According to SevenNet-l3i5 (machine-learned potential), AlInPSb (R3m) ((0001)-plane biaxial strain: -2%) has a volume of 28 Å³ per atom.
According to GGA-PBE, a two-dimensional (2D) nanosheet of YCI (uniaxial strain of +1% parallel to the shortest primitive vector) has a lattice constant a of 3.950 Å, a lattice constant b of 7.320 Å, a mean distance to the nearest neighbour of 2.261 Å, a height between the outermost atoms of 6.929 Å, a shortest distance from C to its first shell of neighbours of 1.327 Å and a longest distance from C to its first shell of neighbours of 1.327 Å.
At the LDA level, CdPbSSe (Amm2) shows a calculated band gap of 0.0 eV.
At the GFN1-xTB (tight binding) level, Al2PAs (Cm) shows a lowest optical phonon at the zone centre (negative if imaginary) of 58.02 cm⁻¹.
At the rev-vdW-DF2 level, Cr2OTeCl2 (Pmm2) shows a volume of 22 Å³ per atom.
According to GGA-PBE, Pb2FeBiO6 (Fm-3m) (at 7.5 GPa) (remark: not the ground state) has a density of states within about 0.2 eV of the Fermi level of 0.249 states/eV per atom, a spin polarisation near the Fermi level of -79.49 % and a largest spin moment on one atom of 2.180 μB.
At the LDA level, InSc2N3 (C2/m) ((001)-plane biaxial strain: -1.6%) shows a volume of 11 Å³ per atom.
At the GGA-PBEsol level, Cd4AuRh (I422) shows a density of states within about 0.2 eV of the Fermi level of 0.219 states/eV per atom.
At the GGA-PBEsol level, a two-dimensional (2D) nanosheet of GeSSe (same cell size and shape as SnSSe) (remark: doubtful) shows an ionization potential of 6.7 eV.
At the GGA-PBE level, Al4CuRh (P4/mmm) shows a density of states within about 0.2 eV of the Fermi level of 0.446 states/eV per atom.
At the r²SCAN level, Mn3NiLi2O8 (R-3m) (+1% biaxial strain in (0001), no Poisson relaxation) (remark: not the ground state) shows a net magnetic moment of 0.8 μB per atom. Measurements on unstrained LiNi0.5Mn1.5O4 (alloy, spinel) find a saturation moment per atom of 0.469 μB (4.2 K).
At the GGA-PBEsol level, a two-dimensional (2D) nanosheet of GeSb2Te4 (strained -1% along both in-plane axes) shows an energy relative to the unstrained cell of 1.623 meV/atom and a mean in-plane stress, positive in tension of -1.232 N/m.